{"compound": "PdCoOS", "space_group": "R3m", "system": "+2.4% uniaxial strain along [0001]", "method": "DFT (r2SCAN)", "Fermi velocity averaged over the Fermi surface [10⁵ m/s]": 3.624}
{"compound": "cubic Sn3Y", "method": "PBEsol+SOC", "remark": "doubtful", "Fermi velocity averaged over the Fermi surface [10⁵ m/s]": 6.653}
{"compound": "AlCu3", "space_group": "Pmm2", "method": "vdW-DF", "remark": "doubtful", "Fermi velocity averaged over the Fermi surface [10⁵ m/s]": 9.508}
{"compound": "AlRu", "space_group": "P-6m2", "system": "at the lattice parameters of RuIr", "method": "rSCAN", "remark": "doubtful", "Fermi velocity averaged over the Fermi surface [10⁵ m/s]": 4.995}
{"compound": "AgCu2Sn", "space_group": "P3m1", "method": "vdW-DF-cx", "Fermi velocity averaged over the Fermi surface [10⁵ m/s]": 10.11}
{"compound": "Al2Cu", "space_group": "P4/mmm", "method": "AM05", "remark": "doubtful", "Fermi velocity averaged over the Fermi surface [10⁵ m/s]": 10.24}
{"compound": "ZrVN2", "space_group": "P-6m2", "system": "on the lattice of ZrTiN2", "method": "AM05", "remark": "doubtful", "Fermi velocity averaged over the Fermi surface [10⁵ m/s]": 2.909}
{"compound": "Au3Cd", "space_group": "Pm-3m", "system": "pressurized to 12 GPa", "method": "AM05", "remark": "doubtful", "Fermi velocity averaged over the Fermi surface [10⁵ m/s]": 11.00}
{"compound": "Cd2TeS", "space_group": "P4/mmm", "method": "rev-vdW-DF2", "Fermi velocity averaged over the Fermi surface [10⁵ m/s]": 4.964, "Voigt–Reuss–Hill shear modulus [GPa]": 27.75, "VRH-averaged elastic modulus E [GPa]": 71.98, "elastic stiffness coefficient c11 [GPa]": 93.24, "elastic stiffness coefficient c12 [GPa]": 50.16, "elastic stiffness coefficient c13 [GPa]": 33.72}
{"compound": "ordered Hf0.5Zr0.5N", "space_group": "P-6m2", "method": "DFT-PBEsol", "remark": "doubtful", "Fermi velocity averaged over the Fermi surface [10⁵ m/s]": 4.815}
{"compound": "ordered Si0.5Sn0.5", "space_group": "Pm-3m", "method": "DFT (r2SCAN)", "Fermi velocity averaged over the Fermi surface [10⁵ m/s]": 14.08, "ΔE (vs. P3m1 phase) [meV/atom]": 510.9}
{"compound": "Fe3Ni", "space_group": "Pm-3m", "system": "at the lattice parameters of Fe3Pt", "method": "DFT-PBEsol", "remark": "doubtful", "Fermi velocity averaged over the Fermi surface [10⁵ m/s]": 2.487}